{"compound": "Zr₁₂Fe₆Al₁₇Ni", "space_group": "C2", "method": "HSE06", "remark": "not the ground state", "density of states within about 0.4 eV of the Fermi level [states/eV per atom]": 0.487, "spin polarisation near the Fermi level [%]": 18.58, "largest spin moment on one atom [μB]": 3.051}
{"compound": "FeGa₃ (iron trigallide)", "space_group": "P4₂/mnm", "system": "Hg dopant on a Ga site (3-fold site), sublattice concentration 1/24", "method": "PBEsol", "calculated gap between filled and empty levels [eV]": 0.000}
{"compound": "SnSi11", "space_group": "Pm", "system": "neutral Si interstitial, 24-atom cell", "method": "PBEsol", "largest shift of a host atom [Å]": 0.192}
{"compound": "Nb5Mo4Co", "space_group": "P4/mmm", "method": "vdW-DF3-opt1", "density of states within about 0.2 eV of the Fermi level [states/eV per atom]": 0.795}
{"compound": "15R-zinc sulfide", "space_group": "R3m", "system": "Sb dopant on a Zn site (site 2 of 5), 5% Sb-doped", "method": "mBJ", "net spin moment of the cell [μB]": 1, "largest spin moment on one atom [μB]": 0.305}
{"compound": "Sc₂AsPO₆", "space_group": "R3m", "method": "HSE06", "volume [Å³/atom]": 14.5}
{"compound": "RhPdZnGa", "space_group": "P4mm", "method": "r2SCAN+rVV10", "volume [Å³/atom]": 13.6}
{"compound": "KZnP", "space_group": "P-6m2", "system": "(11-20) facet, slab thickness = 8.1 Å", "method": "r2SCAN+rVV10", "surface energy [J/m2]": 0.70}
{"compound": "Sn₄S₆SeTe", "space_group": "P3m1", "system": "neutral antisite Se on the Sn sublattice (site 4 of 4), 36-site supercell", "method": "r2SCAN+D3(BJ)", "density of states within about 0.4 eV of the Fermi level [states/eV per atom]": 0.156}
{"compound": "Ti₂CoGa", "space_group": "P4/mmm", "system": "(110) facet, slab thickness = 9.8 Å", "method": "WC", "remark": "doubtful: it includes the strain energy of another functional's geometry", "surface energy [J/m2]": 1.83}
{"compound": "YAg₂Al₂", "space_group": "Fmmm", "method": "r2SCAN+D3(BJ)-ATM", "density of states within about 0.4 eV of the Fermi level [states/eV per atom]": 0.454}
{"compound": "ZrTiN₂", "space_group": "P4mm", "method": "PBEsol", "density of states within about 0.4 eV of the Fermi level [states/eV per atom]": 0.395}